## Hf0.5Zr0.5O2:Y,P (9.38 and 9.38 cat%, respectively) in the monoclinic P21/c phase, stress-free, Hf13Zr13Y3P3O64 SQS supercell, one configuration
DFT-PBEsol results
remark: not checked against measurements; a more distorted form of the stress-free monoclinic phase is lower
shortest axis of the pseudocubic unit cell: 5.122 Å
intermediate edge length of the pseudocubic cell: 5.167 Å
longest pseudocubic lattice parameter: 5.353 Å

## Ce-doped t-Hf0.5Zr0.5O2 (P42/nmc, 12.5% Ce on cation sites), lattice-matched to the polar phase's (111) plane under 0% biaxial strain, own minimum-energy orientation, cation disorder from a single Hf14Zr14Ce4O64 SQS
DFT (r2SCAN) results
remark: not checked against measurements; the tetragonal cell is distorted, and is tetragonal only on average
shortest axis of the pseudocubic unit cell: 5.128 Å
intermediate edge length of the pseudocubic cell: 5.144 Å
longest pseudocubic lattice parameter: 5.243 Å

## tetragonal (P42/nmc) HfO2 with Y on 6.25% of the cation sites, Gd on 6.25% of the cation sites and compensating vacancies on 3.12% of the O sites, stress-free, one quasi-random Hf28Y2Gd2O62 cell
DFT (LDA) results
remark: not checked against measurements; the tetragonal cell is distorted, and is tetragonal only on average
shortest axis of the pseudocubic unit cell: 5.058 Å
intermediate edge length of the pseudocubic cell: 5.062 Å
longest pseudocubic lattice parameter: 5.078 Å

## P21/c Hf0.5Zr0.5O2 with 12.5% of the cations replaced by Gd, charge-balanced by O vacancies at 3.12% site concentration, lattice-matched to the polar phase's (001) plane under 0% biaxial strain, own minimum-energy orientation, cation disorder from a single Hf14Zr14Gd4O62 SQS
r2SCAN+rVV10 results
remark: not checked against measurements
shortest axis of the pseudocubic unit cell: 5.087 Å
intermediate edge length of the pseudocubic cell: 5.267 Å
longest pseudocubic lattice parameter: 5.315 Å

## ZrO2, tetragonal, S.G. P42/nmc, cation sites 6.25% Y and 6.25% Ta, lattice-matched to the polar phase's (001) plane under -2% biaxial strain, own minimum-energy orientation, cation disorder from a single Zr28Y2Ta2O64 SQS
r2SCAN+rVV10 results
remark: not checked against measurements
shortest axis of the pseudocubic unit cell: 4.967 Å
intermediate edge length of the pseudocubic cell: 5.168 Å
longest pseudocubic lattice parameter: 5.217 Å

## polar orthorhombic (Pca21) Hf0.5Zr0.5O2 with Si on 6.25% of the cation sites, clamped to the polar phase's (001) plane at +1% biaxial strain, in its own lowest orientation, one quasi-random Hf15Zr15Si2O64 cell
DFT (LDA) results
remark: not checked against measurements
shortest axis of the pseudocubic unit cell: 4.951 Å
intermediate edge length of the pseudocubic cell: 5.029 Å
longest pseudocubic lattice parameter: 5.279 Å

## Hf0.5Zr0.5O2:In,Ta (12.5 and 12.5 cat%, respectively) in the monoclinic P21/c phase, stress-free, Hf12Zr12In4Ta4O64 SQS supercell, one configuration
DFT-PBEsol results
remark: not checked against measurements
shortest axis of the pseudocubic unit cell: 5.104 Å
intermediate edge length of the pseudocubic cell: 5.185 Å
longest pseudocubic lattice parameter: 5.279 Å

## Hf0.5Zr0.5O2 in the centrosymmetric orthorhombic Pbcn structure with niobium substituting for 12.5% of the cations and nitrogen for 6.25% of the anions, stress-free, Hf14Zr14Nb4O60N4 SQS supercell, one configuration
r2SCAN+rVV10 results
remark: not checked against measurements
shortest axis of the pseudocubic unit cell: 4.932 Å
intermediate edge length of the pseudocubic cell: 5.184 Å
longest pseudocubic lattice parameter: 5.695 Å

## monoclinic (P21/c) Hf0.5Zr0.5O2 with Y on 12.5% of the cation sites and Ta on 12.5% of the cation sites, stress-free, one quasi-random Hf12Zr12Y4Ta4O64 cell
DFT-PBEsol results
remark: not checked against measurements
shortest axis of the pseudocubic unit cell: 5.125 Å
intermediate edge length of the pseudocubic cell: 5.212 Å
longest pseudocubic lattice parameter: 5.290 Å

## antipolar orthorhombic (Pbca) ZrO2 with Ca on 3.12% of the cation sites and compensating vacancies on 1.56% of the O sites, clamped to the polar phase's (001) plane at -2% biaxial strain, in its own lowest orientation, one quasi-random Zr31CaO63 cell
DFT (LDA) results
remark: not checked against measurements
shortest axis of the pseudocubic unit cell: 4.920 Å
intermediate edge length of the pseudocubic cell: 5.110 Å
longest pseudocubic lattice parameter: 5.225 Å

## polar orthorhombic (Pca21) ZrO2 with Sr on 3.12% of the cation sites and compensating vacancies on 1.56% of the O sites, clamped to the polar phase's (001) plane at 0% biaxial strain, in its own lowest orientation, one quasi-random Zr31SrO63 cell
r2SCAN+rVV10 results
remark: not checked against measurements
shortest axis of the pseudocubic unit cell: 5.066 Å
intermediate edge length of the pseudocubic cell: 5.106 Å
longest pseudocubic lattice parameter: 5.281 Å

## tetragonal (P42/nmc) ZrO2 with Ge on 6.25% of the cation sites, clamped to the polar phase's (111) plane at +1% biaxial strain, in its own lowest orientation, one quasi-random Zr30Ge2O64 cell
r2SCAN+rVV10 results
remark: not checked against measurements
shortest axis of the pseudocubic unit cell: 5.078 Å
intermediate edge length of the pseudocubic cell: 5.094 Å
longest pseudocubic lattice parameter: 5.235 Å

## monoclinic (P21/c) ZrO2 with Sc on 6.25% of the cation sites and Ta on 6.25% of the cation sites, stress-free, one quasi-random Zr28Sc2Ta2O64 cell
DFT-PBEsol results
remark: not checked against measurements
shortest axis of the pseudocubic unit cell: 5.113 Å
intermediate edge length of the pseudocubic cell: 5.195 Å
longest pseudocubic lattice parameter: 5.282 Å

## tetragonal (P42/nmc) ZrO2 with Si on 6.25% of the cation sites, clamped to the polar phase's (111) plane at +3% biaxial strain, in its own lowest orientation, one quasi-random Zr30Si2O64 cell
DFT-PBEsol results
remark: not checked against measurements; the tetragonal cell is distorted, and is tetragonal only on average
shortest axis of the pseudocubic unit cell: 5.082 Å
intermediate edge length of the pseudocubic cell: 5.164 Å
longest pseudocubic lattice parameter: 5.227 Å

## tetragonal (P42/nmc) ZrO2 with Ge on 12.5% of the cation sites, with the dopants filling adjacent cation planes in turn, normal to the polar phase's c axis, stress-free, Zr28Ge4O64 cell
DFT (r2SCAN) results
remark: not checked against measurements
shortest axis of the pseudocubic unit cell: 5.046 Å
intermediate edge length of the pseudocubic cell: 5.070 Å
longest pseudocubic lattice parameter: 5.244 Å

## P21/c ZrO2 with 12.5% of the cations replaced by La, charge-balanced by O vacancies at 3.12% site concentration, lattice-matched to the polar phase's (001) plane under 0% biaxial strain, own minimum-energy orientation, cation disorder from a single Zr28La4O62 SQS
r2SCAN+rVV10 results
remark: not checked against measurements
shortest axis of the pseudocubic unit cell: 5.140 Å
intermediate edge length of the pseudocubic cell: 5.275 Å
longest pseudocubic lattice parameter: 5.374 Å

## vacancy-compensated Ca-doped ZrO2 in the antipolar Pbca structure, 6.25% Ca on cation sites, 3.12% V_O on O sites, stress-free, Zr30Ca2O62 SQS supercell, one configuration
DFT-PBEsol results
remark: not checked against measurements
shortest axis of the pseudocubic unit cell: 5.023 Å
intermediate edge length of the pseudocubic cell: 5.111 Å
longest pseudocubic lattice parameter: 5.262 Å

## In/Nb-codoped HfO2 in the antipolar Pbca phase, 6.25 cation% In and 6.25 cation% Nb, stress-free, Hf28In2Nb2O64 SQS supercell, one configuration
DFT (LDA) results
remark: not checked against measurements
shortest axis of the pseudocubic unit cell: 4.947 Å
intermediate edge length of the pseudocubic cell: 5.002 Å
longest pseudocubic lattice parameter: 5.174 Å

## monoclinic HfO2 of space group P21/c with a cation-site Si fraction of 12.5%, dopants filling adjacent cation planes in sequence normal to the polar phase's b axis, fully relaxed Hf28Si4O64 supercell
DFT (LDA) results
remark: not checked against measurements; the monoclinic phase is strongly distorted
shortest axis of the pseudocubic unit cell: 4.973 Å
intermediate edge length of the pseudocubic cell: 5.035 Å
longest pseudocubic lattice parameter: 5.258 Å

## non-polar orthorhombic (Pbcn) HfO2 with uncompensated vacancies on 1.56% of the O sites, Hf32O63 supercell in its lowest-energy orientation, clamped to the -2% biaxially strained (001) plane of the polar phase
DFT (LDA) results
remark: not checked against measurements
shortest axis of the pseudocubic unit cell: 4.877 Å
intermediate edge length of the pseudocubic cell: 5.078 Å
longest pseudocubic lattice parameter: 5.646 Å

## polar orthorhombic (Pca21) HfO2 with Ca on 3.12% of the cation sites and compensating vacancies on 1.56% of the O sites, clamped to the polar phase's (001) plane at +2% biaxial strain, in its own lowest orientation, one quasi-random Hf31CaO63 cell
DFT (LDA) results
remark: not checked against measurements
shortest axis of the pseudocubic unit cell: 4.919 Å
intermediate edge length of the pseudocubic cell: 5.080 Å
longest pseudocubic lattice parameter: 5.289 Å

## polar orthorhombic (Pca21) Hf0.5Zr0.5O2 with Y on 6.25% of the cation sites and compensating vacancies on 1.56% of the O sites, lattice-matched to the polar phase's (001) plane under +1% biaxial strain, own minimum-energy orientation, cation disorder from a single Hf15Zr15Y2O63 SQS
DFT (r2SCAN) results
remark: not checked against measurements
shortest axis of the pseudocubic unit cell: 5.045 Å
intermediate edge length of the pseudocubic cell: 5.117 Å
longest pseudocubic lattice parameter: 5.331 Å

## Hf0.5Zr0.5O2 in the tetragonal P42/nmc structure with Ca replacing 3.12% of the cations, charge-balanced by vacancies on 1.56% of the O sites, lattice-matched to the polar phase's (111) plane under -3% biaxial strain, own minimum-energy orientation, cation disorder from a single Zr16Hf15CaO63 SQS
r2SCAN+rVV10 results
remark: not checked against measurements; the tetragonal cell is distorted, and is tetragonal only on average
shortest axis of the pseudocubic unit cell: 5.118 Å
intermediate edge length of the pseudocubic cell: 5.127 Å
longest pseudocubic lattice parameter: 5.257 Å

## ZrO2 in the tetragonal P42/nmc structure with Nd replacing 18.8% of the cations, charge-balanced by vacancies on 4.69% of the O sites, stress-free, Zr26Nd6O61 SQS supercell, one configuration
r2SCAN+rVV10 results
remark: not checked against measurements; the tetragonal cell is distorted, and is tetragonal only on average; nearer to cubic than to tetragonal
shortest axis of the pseudocubic unit cell: 5.180 Å
intermediate edge length of the pseudocubic cell: 5.188 Å
longest pseudocubic lattice parameter: 5.199 Å